We ran PBE+D3(BJ) on GaBNP in P-6m2, hexagonal (uniaxial ε_[11-20] = +2.4%, ε_⊥ = 0) and found that its nearest-neighbor distance averaged over all atoms is 1.861 angstrom, its d_min(P–first shell) is 1.858 angstrom and its maximum distance from P to its first-shell neighbors is 1.875 angstrom.
When In2Ga2AlP5 in R3m, rhombohedral ((0001) plane strained biaxially by -3.6%, remaining dimensions unchanged) is calculated with r2SCAN meta-GGA, the nearest-neighbor distance averaged over all atoms is 2.364 angstrom, the d_min(Al–first shell) is 2.334 angstrom and the maximum distance from Al to its first-shell neighbors is 2.344 angstrom.
We ran DFT (PBEsol) on Pd2GeSi in P2_1/m, monoclinic ((001) plane strained biaxially by +2.4%, remaining dimensions unchanged) and found that its nearest-neighbor distance averaged over all atoms is 2.475 angstrom, its d_min(Pd–first shell) is 2.444 angstrom and its maximum distance from Pd to its first-shell neighbors is 3.083 angstrom.
When L10 MnGa in P4/mmm, tetragonal ((001) plane strained biaxially by +1.5%, remaining dimensions unchanged) is calculated with DFT (PBEsol), the nearest-neighbor distance averaged over all atoms is 2.631 angstrom, the d_min(Mn–first shell) is 2.631 angstrom and the maximum distance from Mn to its first-shell neighbors is 2.727 angstrom.
When Ru3Ni in Cmc2_1, orthorhombic (uniaxial ε_[001] = -3%, ε_⊥ = 0) is calculated with DFT (PBE), the nearest-neighbor distance averaged over all atoms is 2.598 angstrom, the d_min(Ni–first shell) is 2.603 angstrom and the maximum distance from Ni to its first-shell neighbors is 2.694 angstrom.
We ran DFT (PBE) on Sn3Si5 in C2/c, monoclinic (uniaxial ε_[100] = -3.6%, ε_⊥ = 0) and found that its nearest-neighbor distance averaged over all atoms is 2.427 angstrom, its d_min(Si–first shell) is 2.329 angstrom and its maximum distance from Si to its first-shell neighbors is 2.616 angstrom.
When a nanosheet of MoReSe4 (in the unit cell of MoReS4) is calculated with DFT (PBE), the nearest-neighbor distance averaged over all atoms is 2.516 angstrom, the out-of-plane distance between the outermost atoms is 3.692 angstrom and the ⟨d_NN⟩ (Se site, 3-fold coordination) is 2.535 angstrom.
When VW3S4Se4 in P3m1 (on the lattice of TaW3S4Se4) is calculated with PBE+D3(BJ), the nearest-neighbor distance averaged over all atoms is 2.444 angstrom and the ⟨d_NN⟩ (V site, 6-fold coordination) is 2.423 angstrom.
We ran PBE+D3(BJ) on AgH4YO4 in P2/m, monoclinic (in the unit cell of AgH4BiO4) and found that its nearest-neighbor distance averaged over all atoms is 1.258 angstrom and its ⟨d_NN⟩ (Y site, 6-fold coordination) is 2.297 angstrom.
When Ti2N2O in Cc, monoclinic ((001) plane strained biaxially by -3.6%, remaining dimensions unchanged) is calculated with DFT (PBE), the nearest-neighbor distance averaged over all atoms is 1.859 angstrom, the d_min(N–first shell) is 1.832 angstrom and the maximum distance from N to its first-shell neighbors is 2.231 angstrom.
When TiNbO4 in P2_1, monoclinic (in the unit cell of YNbO4) is calculated with DFT (PBEsol), the nearest-neighbor distance averaged over all atoms is 1.947 angstrom and the ⟨d_NN⟩ (Ti site, 7-fold coordination) is 2.233 angstrom.
We ran PBE+D3(BJ) on TiPS3 in R-3 (+2% biaxial strain in the (0001) plane, other dimensions held) and found that its nearest-neighbor distance averaged over all atoms is 2.161 angstrom, its d_min(P–first shell) is 2.076 angstrom and its maximum distance from P to its first-shell neighbors is 2.207 angstrom.
When Ba3P6N8O6 in P-3, trigonal (under +4.5% shear between [1-100] and [11-20]) is calculated with DFT (PBEsol), the nearest-neighbor distance averaged over all atoms is 1.726 angstrom, the d_min(P–first shell) is 1.536 angstrom and the maximum distance from P to its first-shell neighbors is 1.745 angstrom.
When Ba2CdB6O12 in R-3, rhombohedral (in the unit cell of Ba2MgB6O12) is calculated with DFT (PBE), the nearest-neighbor distance averaged over all atoms is 1.535 angstrom and the ⟨d_NN⟩ (Cd site, 6-fold coordination) is 2.317 angstrom.
When EuZnSi in Immm, orthorhombic ((100) plane strained biaxially by +1.6%, remaining dimensions unchanged) is calculated with DFT (PBEsol), the nearest-neighbor distance averaged over all atoms is 2.669 angstrom, the d_min(Eu–first shell) is 3.179 angstrom and the maximum distance from Eu to its first-shell neighbors is 3.229 angstrom.
When In2Ga3As5 in I-4m2, tetragonal (uniaxial ε_[110] = +2.25%, ε_⊥ = 0) is calculated with DFT (PBEsol), the nearest-neighbor distance averaged over all atoms is 2.519 angstrom, the d_min(Ga–first shell) is 2.491 angstrom and the maximum distance from Ga to its first-shell neighbors is 2.498 angstrom.
When Sr2AlSbO6 in Fm-3m, cubic (uniaxial ε_[110] = +2.25%, ε_⊥ = 0) is calculated with DFT (PBE), the nearest-neighbor distance averaged over all atoms is 2.119 angstrom, the d_min(O–first shell) is 1.928 angstrom and the maximum distance from O to its first-shell neighbors is 2.011 angstrom.
We ran DFT (PBEsol) on NiCuSe2S2 in P2/m, monoclinic (under +6.75% shear between [010] and [100]) and found that its nearest-neighbor distance averaged over all atoms is 2.277 angstrom, its d_min(Se–first shell) is 2.365 angstrom and its maximum distance from Se to its first-shell neighbors is 2.436 angstrom.
We ran DFT (PBE) on TaVO5 in Pm, monoclinic (in the unit cell of TaNbO5) and found that its nearest-neighbor distance averaged over all atoms is 1.871 angstrom and its ⟨d_NN⟩ (V site, 6-fold coordination) is 2.001 angstrom.
When Zr3TiSi4 in Pm, monoclinic (uniaxial ε_[010] = -3%, ε_⊥ = 0) is calculated with r2SCAN meta-GGA, the nearest-neighbor distance averaged over all atoms is 2.533 angstrom, the d_min(Si–first shell) is 2.395 angstrom and the maximum distance from Si to its first-shell neighbors is 2.958 angstrom.
When TaNbS2Te2 in P-6m2 (+3% biaxial strain in the (0001) plane, other dimensions held) is calculated with PBE+D3(BJ), the nearest-neighbor distance averaged over all atoms is 2.654 angstrom, the d_min(Te–first shell) is 2.784 angstrom and the maximum distance from Te to its first-shell neighbors is 2.784 angstrom.
We ran DFT (PBE) on cubic tungstia (uniaxial ε_[110] = -3%, ε_⊥ = 0) and found that its nearest-neighbor distance averaged over all atoms is 1.892 angstrom, its d_min(O–first shell) is 1.885 angstrom and its maximum distance from O to its first-shell neighbors is 1.914 angstrom.
When Cs3CuF5 in P4/mbm (+3% uniaxial strain along [110], other dimensions held) is calculated with r2SCAN meta-GGA, the nearest-neighbor distance averaged over all atoms is 2.378 angstrom, the d_min(Cs–first shell) is 2.877 angstrom and the maximum distance from Cs to its first-shell neighbors is 3.436 angstrom.
We ran DFT (PBE) on Ni2SeTe in P-3m1 (on the lattice of Cr2SeTe) and found that its nearest-neighbor distance averaged over all atoms is 2.515 angstrom and its average distance from the Ni site to its first coordination shell is 2.823 angstrom.
When a nanosheet of Ge2NBr (in the unit cell of Ge2NI) is calculated with DFT (PBE), the nearest-neighbor distance averaged over all atoms is 2.131 angstrom, the out-of-plane distance between the outermost atoms is 6.478 angstrom and the ⟨d_NN⟩ (Br site, 2-fold coordination) is 2.678 angstrom.
When L12-ordered Cu3Au (in the unit cell of Co3Au) is calculated with DFT (PBEsol), the nearest-neighbor distance averaged over all atoms is 2.575 angstrom and the ⟨d_NN⟩ (Cu site, 12-fold coordination) is 2.575 angstrom.
We ran r2SCAN meta-GGA on Nb2CuAl in Pmmm, orthorhombic ((001) plane strained biaxially by +2%, remaining dimensions unchanged) and found that its nearest-neighbor distance averaged over all atoms is 2.753 angstrom, its d_min(Cu–first shell) is 2.771 angstrom and its maximum distance from Cu to its first-shell neighbors is 2.891 angstrom.
When Au10InBi in C2 (-1.5% biaxial strain in the (100) plane, other dimensions held) is calculated with DFT (PBEsol), the nearest-neighbor distance averaged over all atoms is 2.848 angstrom, the d_min(In–first shell) is 2.852 angstrom and the maximum distance from In to its first-shell neighbors is 2.958 angstrom.
We ran DFT (PBE) on rubidium hexachlorostannate(IV) in P4/mnc, tetragonal (in the unit cell of K2SnCl6) and found that its nearest-neighbor distance averaged over all atoms is 2.713 angstrom and its ⟨d_NN⟩ (Rb site, 8-fold coordination) is 3.584 angstrom.
We ran DFT (PBEsol) on a nanosheet of copper indium phosphorus selenide (uniaxial ε = +1% along the shortest lattice translation) and found that its nearest-neighbor distance averaged over all atoms is 2.303 angstrom, its out-of-plane distance between the outermost atoms is 3.374 angstrom, its d_min(Se–first shell) is 2.206 angstrom, its maximum distance from Se to its first-shell neighbors is 2.210 angstrom and its transverse in-plane strain ε_trans is -0.360 %.
When Pt4Bi7Sb in R3 (+3.6% shear strain between [1-100] and [11-20]) is calculated with DFT (PBE), the nearest-neighbor distance averaged over all atoms is 2.779 angstrom, the d_min(Pt–first shell) is 2.710 angstrom and the maximum distance from Pt to its first-shell neighbors is 2.897 angstrom.
We ran rev-vdW-DF2 on CdSn3O4 in P4mm, tetragonal (in the unit cell of MgSn3O4) and found that its nearest-neighbor distance averaged over all atoms is 2.219 angstrom and its ⟨d_NN⟩ (Cd site, 4-fold coordination) is 2.205 angstrom.